PET-MAD-S 1.6 (machine-learned potential) gives rhombohedral antimony (space group R$\bar{3}$m) a bulk modulus B of 34 GPa. As measured, Sb (R-3m) has a bulk modulus of 42 GPa (298 K).
PET-OMat-S (machine-learned potential) predicts that VZrHf$_{2}$ (space group Imm2) has a bulk modulus B of 97 GPa.
Stillinger-Weber (force field) gives Hg$_{5}$S$_{4}$Se (space group I$\bar{4}$m2) a bulk modulus B of 65 GPa.
MACE-MPA-0 (machine-learned potential) gives NiRu$_{3}$Si$_{8}$ (space group Pmmm) (remark: doubtful: it relaxed to a cell whose proportions differ from the given one's by over 8%) a bulk modulus B of 170 GPa.
MACE-MPA-0 (machine-learned potential) predicts that NbMoCSi (space group P3m1) has a bulk modulus B of 212 GPa.
PBEsol gives MoSi2-type Zr2Pd (space group I4/mmm) a bulk modulus B of 135 GPa.
r²SCAN predicts that CuNaSe (space group P4/nmm) has a bulk modulus B of 47 GPa.
PET-OMAD-S (machine-learned potential) predicts that GaTlSeTe (space group Fmmm) has a bulk modulus B of 27 GPa.